Computed values

formula, symmetry, case, theory, remark, result
Cr-Mn compound Cr2Mn, #164, "(11-20) surface, film thickness 9.8 Å", DFT-HSE06, -, WF 5.01 eV
sodium lanthanum yttrium selenide Na2LaYSe4, #10, "point defect As_Se (next to 1 La, 3 Na and 2 Y), substitution level 1/16", DFT (LDA), -, total spin moment per cell 1 Bohr magnetons; largest local magnetic moment (spin contribution) 0.618 Bohr magnetons
Ga2GeO5, #63, -, TM, -, theoretical energy band gap 2.82 eV
vanadium nickel germanide VNiGe, #62, "(110) surface, film thickness 7.7 Å", DFT-HSE06, -, theoretical energy band gap 0.00 eV
Cs2Zn2STe2, C2/m, "(110) surface, 4.1 Å film", DFT-PBEsol, -, ionization potential (IP) 4.23 eV
Mg-In-Sn compound MgIn3Sn2, #65, "(010) surface, film thickness 7.1 Å", DFT-PBEsol, -, surface energy 0.44 J m-2
ordered Ge0.75Si0.25, #160, "point defect V_Ge^0 (site 4 of 6), 72-atom simulation cell, Ge-rich chemical potentials", r2SCAN+SOC, doubtful: it includes the strain energy of another functional's geometry, ΔEf 2.57 eV
GeP, -, "Si substituting for P in a sheet, 1 in 24", DFT-PBEsol, "doubtful: a missing or small moment may come from starting with too little spin, or none", theoretical largest energy gap near the Fermi level 0.892 eV; theoretical energy gap between occupied and unoccupied states 0.000 eV
Nb-Pd compound NbPd4, #87, "(100) surface, film thickness 12.5 Å", DFT-PBEsol, -, average DOS within approximately ±0.2 eV of the Fermi level 0.663 states/eV per atom
Br2S2Zr, -, "point defect Cl_Br in a sheet, 6.25% Cl substitution", DFT-PBEsol, doubtful: the result may have an error that comes from the set-up or the analysis, EA 4.59 eV
magnesium zinc oxide Mg3Zn4O7, #5, "point defect N_O (site 3 of 4), substitution level 1/14", DFT-r2SCAN, -, theoretical largest energy gap near the Fermi level 0.976 eV; theoretical energy gap between occupied and unoccupied states 0.798 eV
AlCNZr3, #164, "point defect Sn_Zr (next to 3 C), substitution level 1/18", DFT-HSE06, -, average DOS within approximately ±0.4 eV of the Fermi level 0.311 states/eV per atom
vanadium chromium carbide V2CrC2, #36, -, PET-OMat-S (machine-learned potential), -, ΔHf -0.38 eV atom⁻¹
Ir, #194, "(0001) surface, film thickness 4.4 Å", WC, doubtful: it includes the strain energy of another functional's geometry, surface energy 2.62 J m-2
cesium antimonide Cs2Sb, #62, "point defect V_Sb^0 (11-fold site), 48-atom supercell", revPBE0, -, total spin moment per cell 1 Bohr magnetons
Br5ClCsInPb, #1, -, SevenNet-l3i5 (machine-learned potential), -, ΔHf -1.24 eV atom⁻¹